DFT results

According to r²SCAN, Sr2Zr5N8 [C2/m, monoclinic] has a ρ_calc of 5.66 g/cc, an energy relative to competing phases of 44 meV atom⁻¹ and an energy of cohesion of 6.35 eV/atom.
According to r²SCAN, Lu2WO6 [P2/c] has a ρ_calc of 9.75 g/cc, an energy relative to competing phases of -48 meV atom⁻¹ and an energy of cohesion of 7.02 eV/atom.
At the GGA-PBEsol level, CsSc10Hf4Te24 [C2/m, monoclinic] shows a ρ_calc of 5.68 g/cc, an energy relative to competing phases of 30 meV atom⁻¹ and an electronic DOS g(EF) of 0.14 per eV per atom.
At the r²SCAN level, Y5Ga4 [Pnma, orthorhombic] shows a ρ_calc of 5.36 g/cc, an energy relative to competing phases of 11 meV atom⁻¹, an energy of cohesion of 4.24 eV/atom and an electronic DOS g(EF) of 0.85 per eV per atom.
At the r2SCAN+rVV10 level, Ca2SeS [R3m] shows a ρ_calc of 3.26 g/cc, an energy relative to competing phases of 30 meV atom⁻¹ and an energy of cohesion of 4.93 eV/atom.
According to r²SCAN, Mg2Co12Ni8GaB6 [Fm-3m, cubic] has a ρ_calc of 7.82 g/cc, an energy of cohesion of 4.94 eV/atom and an electronic DOS g(EF) of 0.686 per eV per atom.
According to r²SCAN, SrRuO3 [Pnma] has a ρ_calc of 6.48 g/cc, an energy relative to competing phases of -19 meV atom⁻¹, an energy of cohesion of 5.37 eV/atom and an electronic DOS g(EF) of 0.24 per eV per atom. In the lab, it shows a density of 6518 kg/m³, or 6.518 g/cm³ (orthorhombic perovskite).
At the r2SCAN+rVV10 level, Re3Si4Te3 [Im-3m] shows a ρ_calc of 9.66 g/cc, an energy relative to competing phases of 371 meV atom⁻¹ and an energy of cohesion of 5.02 eV/atom.
At the r²SCAN level, NaLa4Pd15 [R-3m] shows a ρ_calc of 10.01 g/cc, an energy relative to competing phases of 43 meV atom⁻¹, an energy of cohesion of 4.57 eV/atom and an electronic DOS g(EF) of 0.35 per eV per atom.
According to r²SCAN, samarium oxide iodide (SmOI) [P4/nmm, tetragonal] has a ρ_calc of 6.29 g/cc and an energy relative to competing phases of -187 meV atom⁻¹.
At the r2SCANh level, PbCd16Ge15N32 [P1] shows a ρ_calc of 6.96 g/cc.
At the r²SCAN level, ZrPtGe [F-43m, cubic] shows a ρ_calc of 10.16 g/cc, an energy relative to competing phases of -225 meV atom⁻¹ and an energy of cohesion of 6.20 eV/atom.